Calculated properties

Calculations on W on Ga's site near the interface of amorphous Al2O3 on β-Ga2O3(-201) (β-Ga₂O₃, 0.3 Å from interface 1) with hybrid DFT (HSE06) (remark: one site in one model; shallow levels aren't counted) yield an equilibrium charge state for EF at EV of β-Ga₂O₃ of 3 e and a stable charge state at EF = CBM of β-Ga₂O₃ of 1 e.
With r2SCAN-D4//ωB97X-D3(BJ), we obtain for the gas-phase reaction of TaI₅ with Al(N(CH₃)₂)3 giving Ta(N(CH₃)₂)I4 and Al(N(CH₃)₂)2I by ligand exchange (remark: not checked against measurements) a heat of reaction ΔH at 298 K of -79.4 kJ mol⁻¹.
Calculations on enol-Hacac(ads) on pristine InAs(110) (molecularly adsorbed at 0.64 per nm²) with HSE06-D3//r2SCAN+rVV10 (remark: the same calculation in r2SCAN+rVV10 missed its lab check) yield an E_ads (negative for stable adsorption) of -1.10 eV.
With DFT (PBEsol), we obtain for orthorhombic antipolar Hf₀.₅Zr₀.₅O₂ (space group No. 61, Pbca) containing aluminum on 12.5% and tungsten on 6.25% of its cation sites (zero external stress, random alloy modelled by one Hf₁₃Zr₁₃Al₄W₂O₆₄ SQS) (remark: not checked against measurements) a relative energy with respect to the ferroelectric Pca2_1 phase of 22.3 meV per formula unit.
Calculations on an O vacancy in the interface region of SiO₂ on Si(001), model 3 (0.9 Å into the Si from interface 1, total charge 0, reaction: Si-Si + H2O → Si-OH + H-Si) with r2SCAN + transition-state theory with a kT/h prefactor (remark: one path at one site in one model; the bonds that change differ from those named; not checked against measurements) yield a log10 k_−1 (k_−1 in s⁻¹, reverse step, ZPE-corrected) at 125 °C of -6.1 and a log10 k_−1 (k_−1 in s⁻¹, reverse step, ZPE-corrected) at 400 °C of 1.9.
With DFT (r2SCAN), we obtain for a Zn atom (neighbours O at 1.92, 1.98 and 2.08 Å; H at 1.75 Å; nearest metal Zn at 2.95 Å; 1.75 Å from the defect) at an O vacancy with one H 3.0 Å away (charge -1; as H on metal; the missing O was bonded to 2 Ga and 2 Zn; the metals nearest to the vacant site are Ga at 1.1 Å, Ga at 1.7 Å, Zn at 2.5 Å, Ga at 3.2 Å and Zn at 3.4 Å) in Ga-Zn-O in the amorphous phase (Ga:Zn at. ratio 2:1) (remark: such values missed their lab check; a learned potential made the glass; metals trap two of the electrons; includes a lasting rearrangement of the glass) a ⁶⁷Zn quadrupole coupling C_Q (eQV_zz/h) of -20.7 MHz and an asymmetry parameter of the nuclear quadrupole interaction of 0.81.
With hybrid DFT (HSE06), we obtain for the La_Hf–W_Hf pair in m-HfO₂ (charge 0, spin 1/2, about C1 symmetry, nucleus: O with 1 W at 1.93 Å, 1 Hf at 2.09 Å and 1 La at 2.44 Å, 1.93 Å from the atom with the most spin) a ¹⁷O isotropic hyperfine coupling constant of 0.29 MHz, an anisotropic part b of the ¹⁷O hyperfine interaction (A∥ = a_iso + 2b) of -9.28 MHz, a nuclear quadrupole coupling constant of ¹⁷O of -3.42 MHz, a nuclear quadrupole coupling asymmetry η of 0.77, a Voronoi atomic spin population ρ of 0.057 electrons and a Np↑ − Np↓ in the atom's PAW sphere of 0.027 electrons.
With RPBE, we obtain for Mo-segregated Cu(111)/wz-AlN(0001̄) coincidence interface, N-terminated (1 solute per 0.72 nm², 13:9 surface unit cell match, twist angle 13.9°, AlN strain -2.2% and -2.2%) (remark: the same calculation in r2SCAN missed its lab check; an idealized interface, with no sites tried inside the AlN; the cell's two interfaces act on each other across the thin layer; the fracture surfaces are metastable; the conductor would break within itself first) a Rice-Wang change in cleavage work per impurity atom (negative when embrittling), impurity left on the Cu side of the cleaved interface of 0.13 eV.